Calculated properties

[r2SCAN+D3(BJ)] MgZn₂S₂Se (#44), (100)-oriented surface, 9.7-Å-thick slab: ionization potential = 6.14 eV